r2SCAN gives TaO2F [P4/mmm] a formation energy per atom of -3.13 eV/atom. r²SCAN+rVV10 predicts that hexagonal boron trichloride [P63/m] (no spin) has a formation energy per atom of -1.17 eV/atom. r²SCAN+rVV10 predicts that trigonal PtGaSe3 [P3m1] has a formation energy per atom of -0.53 eV/atom. r2SCAN predicts that cubic RbBaCoH6 [F-43m] has a formation energy per atom of -0.45 eV/atom. r²SCAN+D4 predicts that SbBr3Cl6 [C2] has a formation energy per atom of -0.52 eV/atom. r2SCAN predicts that hexagonal Pt3PbBi4 [P63/mmc] has a formation energy per atom of -0.21 eV/atom. r²SCAN+rVV10 predicts that tetragonal ordered CsCaBr0.5Cl2.5 [I422] has a formation energy per atom of -2.61 eV/atom. r2SCAN gives cubic germanium [F-43m] a formation energy per atom of 0.17 eV/atom.